First-principles data

Compound; Space group; Case; Method; He binding energy (one added atom) [eV]; Relaxation volume of one He interstitial [Å^3]; Change in total magnetization of the cell upon insertion of one He atom [μ_B]
Zr3O3N2; P-1; interstitial He (He(i)); r2SCAN meta-GGA; -0.40; 1.5; 0.00